Relaxed structures from a DFT study of interstitial H near the interface of amorphous La2O3 on amorphous SiO2

They can include metastable forms and reference structures, such as a clean host or a free molecule. Learned potentials proposed many of the starting structures, and made any amorphous part.

A periodic cell (HLa36O124Si35, net moment 1 μB), relaxed in HSE06:
196
Lattice="11 0 0 0 11 0 0 0 26.0342" pbc="T T T"
O 4.529 5.801 0.009
Si 1.334 3.917 0.079
La 4.858 10.461 0.135
O 5.665 8.132 0.295
O 0.936 8.197 0.353
La 1.308 0.909 0.487
O 7.379 10.853 0.621
La 8.688 3.04 0.823
O 9.937 0.464 0.855
O 0.074 3.296 0.875
O 2.688 3.382 0.87
La 10.298 6.465 0.939
O 2.976 10.505 1.141
La 2.782 7.025 1.399
O 6.059 3.318 1.562
O 8.768 4.974 2.261
O 9.486 8.251 2.549
La 7.247 9.035 2.496
O 5.349 10.598 2.49
O 0.899 6.149 2.601
La 6.421 5.368 2.795
O 1.266 1.004 2.938
O 8.541 2.083 2.898
O 4.062 5.731 2.953
La 10.05 0.135 3.302
La 6.268 1.609 3.405
La 2.651 3.863 3.373
O 2.707 8.303 3.395
La 3.046 10.611 3.524
O 6.373 7.532 4.002
O 4.026 2.274 4.155
La 0.21 7.646 4.18
La 9.484 3.946 4.343
O 7.961 10.173 4.45
O 6.885 4.162 4.578
O 0.433 9.918 4.798
O 0.899 3.728 4.91
La 3.977 7.14 4.976
O 10.069 1.667 5.07
O 3.529 4.935 5.632
O 6.416 1.517 5.697
La 1.214 1.535 5.791
O 9.852 5.911 5.75
La 7.451 8.453 6.023
O 2.982 10.721 6.022
O 1.761 7.354 6.063
La 5.285 3.469 6.198
La 8.442 0.922 6.48
H 9.985 7.376 6.736
La 1.406 5.137 6.803
O 5.281 8.13 6.819
La 1.213 9.431 7.049
O 9.685 8.161 7.252
O 8.727 3.108 7.577
O 7.46 10.125 7.617
O 1.522 2.784 7.699
La 4.787 10.387 7.728
O 10.641 0.296 7.756
La 8.717 5.495 7.964
O 6.246 4.839 8.109
O 5.003 1.911 8.273
O 10.855 5.17 8.641
O 2.758 9.727 8.639
O 2.876 5.33 8.861
La 10.578 2.683 9.121
La 4.811 6.73 9.098
La 6.982 2.819 9.262
La 9.372 9.865 9.257
La 3.171 2.864 9.363
O 5.129 9.048 9.782
O 8.866 1.278 10.002
O 8.498 4.396 10.143
La 1.188 5.911 10.491
O 0.169 8.888 10.535
O 1.143 3.58 10.702
O 2.591 1.144 10.865
La 2.708 9.723 10.879
O 3.107 7.197 11.139
O 5.982 6.503 11.177
O 4.137 3.741 11.501
O 8.477 9.896 11.459
O 6.495 2.343 11.566
La 6.379 8.817 11.633
La 7.982 5.365 12.075
La 8.532 1.166 12.245
Si 5.357 3.128 12.397
O 4.827 10.468 12.432
La 2.007 2.517 12.549
O 10.678 6.271 12.635
La 10.243 8.765 12.651
La 4.24 6.073 12.805
O 0.004 1.47 13.023
O 1.513 9.673 13.114
O 8.816 3.402 13.243
O 5.967 4.396 13.173
O 1.911 4.999 13.18
O 4.581 2.031 13.364
O 8.164 7.595 13.359
Si 4.725 0.425 13.696
Si 0.563 5.614 13.827
O 5.669 7.695 13.879
O 9.502 10.704 14.024
O 3.321 0.177 14.478
Si 10.593 0.8 14.453
Si 2.027 10.19 14.535
O 6.075 0.314 14.624
Si 7.112 7.743 14.591
Si 9.433 3.514 14.717
O 10.722 4.518 14.688
O 0.968 6.813 14.907
O 0.868 0.122 15.229
O 9.927 2.062 15.285
O 3.523 6.358 15.442
O 2.482 8.898 15.416
O 7.337 9.139 15.408
O 8.269 4.101 15.704
O 7.407 6.588 15.701
Si 2.218 7.355 15.765
Si 6.696 10.519 15.904
O 5.644 4.769 16.212
Si 7.242 5.146 16.381
Si 4.235 5.425 16.623
O 7.797 0.421 16.684
O 5.469 10.244 16.923
O 3.116 4.312 16.986
O 2.074 7.31 17.381
O 0.969 2.899 17.757
O 4.474 6.42 17.876
Si 8.276 1.166 18.031
O 7.61 5.176 17.975
O 9.885 1.348 18.131
O 7.567 2.61 18.206
Si 2.374 3.551 18.204
Si 3.323 7.434 18.421
O 3.899 8.918 18.525
Si 5.176 9.886 18.46
O 3.395 2.393 18.659
Si 10.75 2.558 18.773
O 9.766 3.841 18.927
Si 8.148 3.96 18.9
O 6.497 9.167 19.106
O 4.814 0.237 19.275
O 7.843 0.353 19.345
O 1.956 4.56 19.411
Si 3.76 1.322 19.807
O 2.864 6.957 19.867
Si 7.585 9.94 20.035
O 0.363 2.182 20.234
O 2.427 0.556 20.303
O 9.028 9.236 20.274
O 7.645 4.092 20.431
Si 2.498 5.554 20.562
O 4.408 2.184 21.019
Si 1.097 1.027 21.111
O 3.827 4.833 21.118
O 0.309 8.231 21.236
O 0.042 10.823 21.201
Si 10.242 9.437 21.352
O 6.822 10.191 21.428
O 1.484 5.968 21.765
Si 4.4 3.547 21.881
Si 7.458 3.86 22.011
Si 1.329 7.519 22.277
O 2.846 8.141 22.265
O 5.88 3.898 22.372
O 1.631 1.566 22.544
O 8.012 2.415 22.526
O 8.14 5.051 22.844
O 9.536 9.447 22.792
Si 6.291 10.138 22.917
O 4.739 9.734 23.108
O 3.521 3.329 23.224
Si 3.851 8.423 23.477
O 6.371 0.595 23.609
Si 2.454 2.205 23.793
O 4.873 7.238 23.848
O 0.822 7.806 23.78
O 7.153 9.068 23.764
Si 7.539 1.702 23.916
Si 8.732 8.748 23.977
O 8.978 7.175 24.055
Si 8.287 5.723 24.307
O 8.775 0.908 24.616
O 1.364 3.017 24.692
O 3.347 1.348 24.83
O 0.931 10.367 24.8
O 3.026 8.733 24.851
O 6.957 2.753 24.959
O 6.844 6.015 25.015
Si 1.32 8.856 24.982
Si 5.496 6.87 25.325
O 9.168 4.943 25.361
O 9.151 9.361 25.407
La 4.83 3.523 25.743
Si 8.807 10.879 25.916
O 1.341 5.491 25.951

A periodic cell (HLa36O124Si35, net moment 1 μB), relaxed in HSE06:
196
Lattice="11 0 0 0 11 0 0 0 26.0342" pbc="T T T"
O 4.56 5.748 0.004
Si 1.344 3.861 0.081
La 4.861 10.431 0.088
O 5.669 8.098 0.267
O 0.96 8.15 0.34
La 1.29 0.856 0.474
O 7.376 10.79 0.584
La 8.691 2.984 0.794
O 9.942 0.376 0.851
O 0.087 3.227 0.874
O 2.699 3.318 0.864
La 10.312 6.435 0.951
O 2.981 10.482 1.108
La 2.792 6.968 1.411
O 6.104 3.234 1.544
O 8.77 4.933 2.236
La 7.218 8.944 2.434
O 5.353 10.55 2.445
O 0.89 6.124 2.627
O 9.478 8.232 2.578
O 8.584 2.008 2.846
La 6.445 5.253 2.805
O 4.079 5.645 2.935
O 1.263 0.914 2.951
La 10.031 0.016 3.311
La 6.362 1.471 3.441
La 2.689 3.764 3.36
O 2.806 8.277 3.373
La 3.078 10.577 3.464
O 6.395 7.432 3.975
O 4.139 2.255 4.119
La 9.549 3.855 4.288
La 0.118 7.529 4.268
O 7.873 10.233 4.313
O 6.959 3.981 4.566
O 0.948 3.588 4.895
La 4.007 7.086 4.941
O 0.357 9.786 4.885
O 10.008 1.589 5.079
O 3.544 4.864 5.62
O 10.023 5.731 5.67
O 6.27 1.301 5.815
La 1.125 1.463 5.846
La 7.384 8.549 5.999
O 2.947 10.77 5.977
La 5.302 3.433 6.141
O 1.794 7.317 6.074
La 8.44 0.979 6.586
La 1.404 5.083 6.749
O 5.24 8.175 6.738
La 1.342 9.373 7.068
O 8.698 3.123 7.543
O 9.029 8.005 7.54
La 4.803 10.692 7.468
O 10.615 0.052 7.666
O 7.305 10.244 7.691
O 1.419 2.771 7.757
La 8.84 5.713 7.851
O 6.243 5.003 8.092
O 4.942 2.052 8.233
O 10.93 5.286 8.628
O 2.982 9.778 8.634
O 2.904 5.377 8.854
H 6.461 9.365 8.895
La 4.845 6.745 8.996
La 10.508 2.891 9.236
La 6.986 2.993 9.226
La 9.344 9.723 9.171
La 3.116 2.943 9.374
O 5.755 9.069 9.516
O 8.85 1.372 9.956
O 8.599 4.43 10.114
La 1.224 6.064 10.451
O 0.311 8.92 10.467
O 1.14 3.727 10.748
O 2.52 1.232 10.889
La 2.55 9.842 10.861
O 3.231 7.357 11.047
O 6.037 6.549 11.144
O 8.481 9.928 11.44
O 6.512 2.427 11.519
O 4.139 3.797 11.5
La 6.475 8.801 11.739
La 8.057 5.415 12.039
La 8.533 1.204 12.17
O 4.859 10.488 12.339
Si 5.374 3.18 12.377
La 2.002 2.623 12.581
La 10.222 8.771 12.613
O 10.712 6.318 12.653
La 4.276 6.125 12.753
O 0.031 1.483 12.98
O 1.486 9.63 13.108
O 8.851 3.433 13.209
O 5.977 4.448 13.16
O 1.975 5.099 13.182
O 4.612 2.047 13.32
O 8.17 7.64 13.395
Si 4.735 0.433 13.618
Si 0.605 5.659 13.833
O 5.69 7.704 13.916
O 9.512 10.716 13.976
O 3.319 0.175 14.376
Si 10.604 0.809 14.403
Si 2.029 10.187 14.505
O 6.067 0.285 14.572
O 10.787 4.504 14.644
Si 7.128 7.755 14.641
Si 9.47 3.529 14.683
O 0.979 6.829 14.946
O 0.88 0.134 15.189
O 9.947 2.071 15.244
O 3.551 6.373 15.438
O 2.511 8.916 15.404
O 7.346 9.154 15.442
O 8.318 4.127 15.681
O 7.442 6.604 15.738
Si 2.25 7.373 15.769
Si 6.683 10.542 15.886
O 5.679 4.773 16.2
Si 7.277 5.145 16.382
Si 4.266 5.428 16.608
O 7.781 0.455 16.654
O 5.452 10.275 16.903
O 3.15 4.307 16.965
O 2.11 7.328 17.383
O 0.998 2.894 17.734
O 4.505 6.413 17.869
Si 8.293 1.17 18.005
O 7.64 5.168 17.976
O 9.903 1.35 18.086
O 7.586 2.611 18.195
Si 2.406 3.542 18.181
Si 3.36 7.429 18.422
Si 5.199 9.892 18.442
O 3.934 8.913 18.532
O 3.423 2.378 18.636
Si 10.775 2.548 18.745
O 9.794 3.831 18.915
Si 8.175 3.95 18.898
O 6.535 9.171 19.054
O 4.846 0.234 19.272
O 7.881 0.347 19.321
O 1.991 4.545 19.391
Si 3.78 1.313 19.792
O 2.898 6.94 19.862
Si 7.615 9.93 20.002
O 0.381 2.159 20.205
O 9.054 9.221 20.248
O 2.447 0.542 20.279
O 7.673 4.066 20.428
Si 2.524 5.535 20.549
O 4.417 2.173 21.01
Si 1.117 1.009 21.087
O 3.847 4.819 21.121
O 0.328 8.207 21.218
O 0.066 10.8 21.18
Si 10.265 9.416 21.331
O 6.839 10.164 21.392
O 1.493 5.939 21.74
Si 4.417 3.529 21.881
Si 7.479 3.815 22.005
O 2.859 8.105 22.248
Si 1.341 7.487 22.26
O 5.9 3.868 22.363
O 1.647 1.549 22.522
O 8.022 2.36 22.503
O 8.173 4.99 22.845
O 9.558 9.422 22.771
Si 6.314 10.085 22.884
O 4.763 9.681 23.081
O 3.536 3.305 23.222
Si 3.867 8.378 23.459
O 6.395 0.533 23.595
O 7.174 9.002 23.712
Si 2.468 2.176 23.78
O 4.875 7.184 23.834
O 0.839 7.763 23.766
Si 7.555 1.649 23.897
Si 8.754 8.698 23.941
O 9.014 7.127 24.007
Si 8.317 5.685 24.296
O 8.793 0.866 24.61
O 1.375 2.979 24.684
O 3.36 1.307 24.806
O 3.043 8.703 24.829
O 0.935 10.32 24.784
O 6.966 2.705 24.931
O 6.874 5.995 24.996
Si 1.338 8.812 24.967
Si 5.511 6.825 25.309
O 9.194 4.916 25.361
O 9.153 9.301 25.381
La 4.848 3.465 25.751
Si 8.812 10.817 25.899
O 1.348 5.438 25.977

A periodic cell (HLa36O124Si35, charge -1), relaxed in HSE06:
196
Lattice="11 0 0 0 11 0 0 0 26.0342" pbc="T T T"
Si 1.361 3.877 0.087
La 4.87 10.466 0.091
O 5.663 8.121 0.249
O 0.978 8.182 0.33
La 1.302 0.872 0.504
O 7.384 10.806 0.558
O 9.948 0.396 0.842
La 8.708 3.016 0.805
O 0.102 3.242 0.872
O 2.711 3.317 0.866
La 10.33 6.462 0.952
O 2.998 10.511 1.11
La 2.82 7.024 1.436
O 6.128 3.283 1.536
O 8.81 4.936 2.246
La 7.195 8.973 2.444
O 5.377 10.606 2.417
O 9.427 8.181 2.521
O 0.914 6.203 2.635
O 8.602 2.03 2.847
La 6.474 5.318 2.804
O 4.095 5.654 2.928
O 1.261 0.895 2.96
La 10.034 0.018 3.319
O 2.99 8.336 3.343
La 6.376 1.525 3.44
La 2.706 3.785 3.385
La 3.145 10.636 3.497
O 6.385 7.464 3.999
O 4.092 2.188 4.098
La 9.524 3.822 4.327
La 10.983 7.472 4.298
O 7.871 10.224 4.296
O 6.931 4.058 4.542
O 0.941 3.601 4.89
O 0.256 9.711 4.854
La 3.998 7.091 4.956
O 10.04 1.57 5.082
O 3.534 4.84 5.597
O 6.414 1.461 5.74
O 9.96 5.72 5.668
La 1.167 1.463 5.852
O 1.757 7.282 6
La 7.372 8.577 6.023
O 2.9 10.722 5.998
La 5.323 3.448 6.177
La 8.473 0.985 6.62
La 1.401 5.081 6.758
O 5.212 8.182 6.803
La 1.262 9.346 7.029
O 8.733 3.162 7.52
O 9.033 7.989 7.515
O 10.592 0.03 7.671
O 1.423 2.769 7.75
O 7.315 10.245 7.655
La 4.816 10.459 7.745
La 8.792 5.695 7.86
O 6.261 4.978 8.062
O 4.969 2.024 8.251
O 10.904 5.285 8.617
O 2.801 9.713 8.635
O 2.872 5.381 8.827
La 4.781 6.783 9.045
La 10.507 2.899 9.228
La 6.982 2.977 9.219
La 9.299 9.671 9.162
La 3.129 2.927 9.362
O 5.224 9.071 9.736
O 8.819 1.402 9.919
O 8.594 4.439 10.103
La 1.177 6.074 10.449
H 8.629 7.432 10.535
O 0.268 8.785 10.473
O 1.141 3.701 10.738
O 2.578 1.2 10.866
La 2.688 9.759 10.865
O 5.986 6.516 11.121
O 3.137 7.264 11.108
O 8.469 9.98 11.41
O 6.493 2.415 11.511
O 4.131 3.791 11.493
La 6.424 8.818 11.6
La 8.025 5.456 12.007
La 8.524 1.214 12.144
Si 5.365 3.177 12.372
O 4.852 10.485 12.398
La 2.009 2.585 12.55
O 10.725 6.305 12.636
La 10.202 8.768 12.556
La 4.257 6.103 12.768
O 0.005 1.506 12.968
O 1.482 9.668 13.083
O 8.827 3.46 13.194
O 5.971 4.439 13.158
O 1.961 5.04 13.237
O 4.599 2.058 13.328
O 8.19 7.621 13.393
Si 4.72 0.45 13.651
Si 0.591 5.646 13.837
O 5.685 7.711 13.863
O 9.489 10.73 13.957
O 3.295 0.207 14.403
Si 10.574 0.825 14.385
Si 2.004 10.214 14.487
O 6.043 0.336 14.62
Si 7.116 7.766 14.596
Si 9.433 3.546 14.669
O 10.733 4.539 14.673
O 0.968 6.833 14.94
O 0.849 0.153 15.177
O 9.912 2.085 15.231
O 3.541 6.405 15.442
O 2.479 8.939 15.391
O 7.323 9.164 15.412
O 8.275 4.13 15.674
O 7.397 6.623 15.724
Si 2.23 7.397 15.757
Si 6.678 10.546 15.886
O 5.651 4.785 16.206
Si 7.25 5.164 16.366
Si 4.247 5.456 16.607
O 7.789 0.443 16.66
O 5.459 10.269 16.919
O 3.125 4.343 16.973
O 2.096 7.362 17.376
O 0.993 2.905 17.738
O 4.49 6.439 17.87
Si 8.293 1.179 17.997
O 7.623 5.182 17.963
O 9.902 1.363 18.087
O 7.582 2.62 18.184
Si 2.397 3.559 18.183
Si 3.341 7.453 18.418
Si 5.196 9.903 18.456
O 3.425 2.4 18.625
O 3.924 8.932 18.552
Si 10.767 2.565 18.744
O 9.785 3.849 18.902
Si 8.165 3.965 18.881
O 6.528 9.182 19.078
O 4.845 0.253 19.277
O 7.88 0.364 19.317
O 1.979 4.547 19.406
Si 3.78 1.338 19.786
O 2.868 6.954 19.851
Si 7.621 9.95 20.004
O 0.367 2.18 20.208
O 9.062 9.239 20.232
O 2.443 0.573 20.27
O 7.669 4.08 20.415
Si 2.515 5.551 20.551
O 4.416 2.202 21
Si 1.116 1.034 21.088
O 3.849 4.848 21.114
O 0.33 8.224 21.209
O 0.071 10.818 21.173
Si 10.269 9.434 21.321
O 6.867 10.202 21.399
O 1.49 5.958 21.746
Si 4.415 3.556 21.877
Si 7.479 3.833 21.995
O 2.86 8.127 22.231
Si 1.343 7.511 22.257
O 5.901 3.894 22.351
O 1.648 1.573 22.519
O 8.019 2.378 22.494
O 8.178 5.007 22.832
O 9.555 9.442 22.755
Si 6.32 10.115 22.883
O 4.768 9.706 23.041
O 3.533 3.33 23.211
Si 3.871 8.409 23.44
O 6.392 0.561 23.594
O 7.176 9.03 23.712
Si 2.473 2.196 23.782
O 4.878 7.214 23.811
O 0.843 7.798 23.758
Si 7.559 1.673 23.896
Si 8.757 8.72 23.932
O 9.01 7.149 23.98
Si 8.317 5.708 24.285
O 8.801 0.882 24.592
O 1.384 3.002 24.682
O 3.374 1.327 24.794
O 3.051 8.744 24.806
O 0.944 10.355 24.776
O 6.975 2.732 24.925
O 6.869 6.021 24.972
Si 1.348 8.848 24.961
Si 5.506 6.851 25.291
O 9.193 4.946 25.352
O 9.173 9.323 25.363
La 4.857 3.494 25.77
Si 8.824 10.838 25.887
O 1.369 5.452 25.986
O 4.551 5.775 26.012

A periodic cell (HLa36O124Si35, charge +2, net moment 1 μB), relaxed in HSE06:
196
Lattice="11 0 0 0 11 0 0 0 26.0342" pbc="T T T"
La 4.908 10.454 0.012
Si 1.502 3.809 0.054
O 4.713 5.763 0.122
O 0.971 8.071 0.344
O 5.741 8.136 0.292
La 1.378 0.778 0.479
O 7.437 10.861 0.602
La 8.764 2.969 0.685
La 10.563 6.147 0.75
O 10.002 0.45 0.826
O 2.807 3.204 0.858
O 0.167 3.454 0.9
O 3.051 10.377 1.121
La 2.929 7.102 1.397
O 6.173 3.266 1.498
O 8.857 5.01 2.118
O 5.404 10.691 2.421
La 7.23 9.102 2.518
O 1.054 6.098 2.566
La 6.531 5.356 2.692
O 8.651 2.081 2.775
O 4.19 5.739 2.946
O 9.48 8.684 2.946
O 1.338 0.877 2.96
La 6.426 1.642 3.246
La 10.056 0.057 3.321
La 2.746 3.896 3.301
O 2.842 8.346 3.402
La 3.204 10.641 3.472
O 6.465 7.484 3.969
O 4.208 2.271 4.154
La 9.687 3.917 4.155
La 0.258 7.622 4.161
O 6.992 3.957 4.463
O 7.737 10.56 4.454
O 1.023 3.641 4.797
La 4.101 7.166 4.953
O 0.404 9.878 5.015
O 10.076 1.701 5.053
O 3.511 4.997 5.538
O 10.101 5.806 5.576
La 1.225 1.495 5.744
La 5.265 3.54 6.005
O 1.827 7.404 6.026
La 7.6 8.508 6.046
O 3.083 10.715 6.13
La 8.424 1.043 6.49
La 1.421 5.155 6.694
O 6.179 1.614 6.839
O 5.495 8.053 6.838
La 1.429 9.406 7.042
O 1.684 2.811 7.608
O 8.826 3.133 7.602
O 7.498 10.212 7.604
La 5.053 10.498 7.662
O 10.709 0.323 7.763
La 8.957 5.603 7.807
O 9.078 7.936 7.77
O 5.35 4.242 8.291
O 10.911 5.156 8.598
O 3.138 9.085 8.662
O 2.726 5.54 8.829
La 10.723 2.59 9.04
La 4.559 6.896 9.113
La 6.981 2.832 9.178
La 9.393 9.843 9.185
O 4.97 1.29 9.334
La 3.288 3.169 9.291
O 4.977 9.251 9.792
O 8.963 1.354 10.03
O 8.194 4.758 9.959
H 4.72 0.948 10.201
La 1.129 6.003 10.494
O 0.215 8.851 10.537
O 1.23 3.649 10.598
O 2.462 1.119 10.772
La 2.586 9.798 10.937
O 5.957 6.707 11.12
O 3.09 7.243 11.151
O 8.427 9.803 11.365
O 4.105 3.787 11.525
O 6.543 2.479 11.57
La 6.304 8.887 11.753
La 7.889 5.368 12.052
La 8.537 1.201 12.209
Si 5.353 3.188 12.395
O 4.723 10.538 12.413
La 1.995 2.543 12.458
O 10.6 6.317 12.623
La 10.205 8.789 12.68
La 4.173 6.117 12.835
O 0.011 1.486 12.996
O 1.849 5.063 13.107
O 1.497 9.693 13.119
O 8.834 3.433 13.162
O 5.922 4.485 13.165
O 4.589 2.071 13.348
O 8.087 7.622 13.303
Si 4.684 0.47 13.711
Si 0.512 5.655 13.802
O 5.623 7.746 13.887
O 9.489 10.724 13.959
Si 10.577 0.821 14.422
O 3.279 0.229 14.488
O 6.047 0.291 14.598
Si 7.081 7.75 14.587
Si 2.003 10.214 14.552
Si 9.409 3.535 14.663
O 10.693 4.544 14.66
O 0.934 6.853 14.876
O 0.819 0.122 15.225
O 9.882 2.076 15.229
O 3.478 6.356 15.418
O 2.467 8.912 15.408
O 7.349 9.148 15.371
O 8.215 4.099 15.617
O 7.384 6.583 15.667
Si 2.185 7.369 15.76
Si 6.674 10.508 15.893
O 5.611 4.772 16.164
Si 7.21 5.133 16.343
Si 4.2 5.41 16.596
O 7.772 0.4 16.676
O 3.09 4.288 16.944
O 5.44 10.195 16.886
O 2.052 7.313 17.372
O 0.964 2.863 17.736
O 4.446 6.398 17.849
O 7.6 5.137 17.926
Si 8.272 1.131 18.026
O 9.88 1.321 18.1
O 7.554 2.571 18.19
Si 2.375 3.508 18.169
Si 3.306 7.412 18.416
Si 5.181 9.847 18.436
O 3.9 8.887 18.535
O 3.414 2.357 18.607
Si 10.744 2.528 18.753
O 9.754 3.807 18.91
Si 8.135 3.928 18.866
O 6.521 9.129 19.044
O 4.84 0.207 19.244
O 7.868 0.306 19.345
O 1.978 4.504 19.392
Si 3.773 1.288 19.759
O 2.855 6.911 19.857
Si 7.605 9.874 19.998
O 2.437 0.524 20.248
O 0.363 2.148 20.214
O 9.048 9.171 20.26
O 7.61 4.068 20.391
Si 2.505 5.499 20.543
O 4.406 2.145 20.988
Si 1.11 0.981 21.062
O 3.829 4.791 21.133
O 0.36 8.194 21.232
O 0.056 10.776 21.152
Si 10.274 9.386 21.321
O 6.817 10.075 21.392
O 1.487 5.902 21.749
Si 4.404 3.492 21.866
Si 7.452 3.833 21.969
Si 1.365 7.451 22.259
O 2.902 8.039 22.284
O 5.881 3.834 22.38
O 1.654 1.482 22.515
O 8.039 2.396 22.487
O 8.117 5.054 22.779
O 9.591 9.407 22.779
Si 6.345 10.031 22.895
O 3.543 3.24 23.229
O 4.798 9.633 23.176
Si 3.905 8.307 23.497
O 6.451 0.497 23.576
O 7.216 8.965 23.739
Si 2.499 2.077 23.761
O 0.858 7.716 23.773
Si 7.584 1.645 23.857
O 4.931 7.129 23.891
Si 8.804 8.695 23.963
O 9.088 7.123 24.064
Si 8.361 5.68 24.241
O 8.836 0.902 24.599
O 1.415 2.849 24.725
O 3.406 1.205 24.779
O 0.985 10.262 24.824
O 6.978 2.68 24.911
O 3.068 8.613 24.871
O 6.971 5.991 25.049
Si 1.364 8.745 24.972
O 9.277 4.81 25.201
Si 5.615 6.84 25.356
O 9.192 9.335 25.393
La 4.91 3.515 25.648
O 1.637 5.376 25.864
Si 8.866 10.855 25.89
